substitutional Mn on the Ni site of the Σ9(221)[1-10] symmetric tilt grain boundary in CsCl-type NiAl, 1.35 solute atoms per nm² by PBEsol + Landauer transport (remark: the same calculation in r2SCAN missed its lab check on pure metals' clean boundaries; a lower structure may exist; what a magnetic solute adds depends strongly on the functional; may not be converged) => specific resistance of one spin channel alone (spin up) 2.02 fΩ m², specific resistance of one spin channel alone (spin down) 2.26 fΩ m²